DFT results

crystal & space group & case & theory & remark & result \\
\hline
ordered RhIn$_{0.2}$Al$_{0.8}$(101) surface & P4/mmm, #123 & 8.7 Å film & r2SCAN+D3(BJ)-ATM & - & density of states N(E) averaged over approximately E$_F$ ± 0.2 eV 0.373 states/eV per atom \\
KBaBi & P6$_3$/mmc, #194 & - & DFT-PBEsol & - & elastic modulus C$_{44}$ 14.60 GPa; Poisson's ratio from the Hill-averaged bulk and shear moduli 0.255; longitudinal sound velocity v$_l$ (polycrystalline) 2.712 km s⁻¹; S-wave velocity of the polycrystalline material 1.555 km s⁻¹; Θ$_D$ (elastic) 151.3 K \\
MoInO$_4$(001) surface & P2$_1$/c, #14 & 7.3 Å film & DFT-r2SCAN & - & IP 6.42 eV \\
NiAl$_6$(10$\bar{1}$0) surface & R$\bar{3}$, #148 & 10.5 Å film & DFT-PBEsol & - & surface formation energy 1.13 J/m2 \\
Zr$_4$RhCo & I422, #97 & - & SOGGA & - & density of states N(E) averaged over approximately E$_F$ ± 0.4 eV 1.220 states/eV per atom \\
In$_2$Sn$_5$(100) surface & Immm, #71 & 6.7 Å film & DFT-PBEsol & doubtful: the cells may differ in a second way, such as a distortion that only some of them made, so their differences needn't come from the stated change & film thickness measured between the outermost atomic centers 6.550 Å \\
UAuSn(11$\bar{2}$0) surface & P6$_3$/mmc, #194 & 10.0 Å film & PET-OMat-S (machine-learned potential) & - & surface formation energy 0.79 J/m2 \\
HfTiMoSi6 & P2 & - & DFT-PBEsol & - & density of states N(E) averaged over approximately E$_F$ ± 0.4 eV 0.291 states/eV per atom \\
Ca$_4$IrPt(001) surface & C2/c, #15 & 5.2 Å film & DFT (LDA) & doubtful: it includes the strain energy of another functional's geometry & surface formation energy 0.77 J/m2 \\
MgSc$_2$Pd$_4$Sn & R$\bar{3}$m, #166 & neutral missing Sn atom, 32-atom cell, from the pure elements & DFT-HSE06 & doubtful: it includes the strain energy of another functional's geometry & formation energy E$_f$ 3.01 eV \\
Au$_3$In$_3$BiSb$_2$ & P3m1, #156 & - & DFT-PBEsol & doubtful & density of states N(E) averaged over approximately E$_F$ ± 0.2 eV 0.437 states/eV per atom \\
TiMo$_2$NbSe$_8$ & Pmm2, #25 & - & rVV10 & - & density of states N(E) averaged over approximately E$_F$ ± 0.4 eV 0.632 states/eV per atom \\
Hg$_7$ZnSe$_3$Te$_5$ & Cm, #8 & neutral missing Hg atom (site 4 of 7), 48-atom cell, from the pure elements & PET-MAD-S 1.6 (machine-learned potential) & - & formation energy E$_f$ 1.50 eV \\
AuIn(001) surface & Cmcm, #63 & 8.5 Å film & DFT-r2SCAN & - & surface formation energy 0.84 J/m2 \\
SnHg3S4 & I-42m & (100) surface, 15.0 Å film & DFT-r2SCAN & - & surface formation energy 0.22 J/m2 \\
MnCo$_5$Ga$_6$ & Immm, #71 & - & r2SCAN+rVV10 & - & total magnetic moment per atom 0.56 Bohr magnetons per atom \\
SrCaSn$_2$Te$_4$ & P2/m, #10 & - & MVS & - & calculated widest band gap in the vicinity of the Fermi level 1.722 eV; calculated energy separation between the highest filled and lowest empty states 1.722 eV \\
Fe$_3$Ni$_5$ & Cmmm, #65 & - & DFT-HSE06 & - & volume 11.4 A^3/atom \\
La$_3$InSn$_3$ & P$\bar{1}$, #2 & - & DFT (LDA) & - & density of states N(E) averaged over approximately E$_F$ ± 0.4 eV 0.679 states/eV per atom \\
CsNa2Bi & R-3m & neutral H interstitial, 32-atom cell & DFT-HSE06 & - & calculated widest band gap in the vicinity of the Fermi level 0.542 eV; calculated energy separation between the highest filled and lowest empty states 0.000 eV \\
1T-SiTe2 & P-3m1 & Ag substituting for Si, 1 in 9 & rev-vdW-DF2 & - & substitution energy E$_{sub}$ 0.15 eV \\
Na$_2$AgCl$_3$ & I4/mmm, #139 & neutral missing Na atom, 30-atom cell & DFT-r2SCAN & - & largest on-site spin moment 0.131 μB \\
Ca$_4$O$_3$F$_2$(110) surface & C2/m, #12 & 12.6 Å film & DFT-r2SCAN & - & surface formation energy 1.58 J/m2 \\
Pb$_3$Sn$_3$S$_4$Se$_2$ & P3m1, #156 & neutral missing Pb atom (site 1 of 3), 36-atom cell, from the pure elements & DFT (LDA) & doubtful: it includes the strain energy of another functional's geometry & formation energy E$_f$ 1.60 eV \\